DFT (LDA) run on Zr3AlN (Cmcm), +3% uniaxial strain along [001] finished: DOS near EF (about ±0.2 eV) = 0.642 states/eV per atom
DFT (LDA) run on Sr2HfMoO6 (Fm-3m) finished: DOS near EF (about ±0.2 eV) = 0.382 states/eV per atom
MS0 run on Ga3Co2 (#164), under uniaxial strain of +2% in the [0001] direction finished: DOS near EF (about ±0.2 eV) = 0.825 states/eV per atom
DFT (PBEsol) run on MgRh4In3 (Cmmm) finished: DOS near EF (about ±0.2 eV) = 0.202 states/eV per atom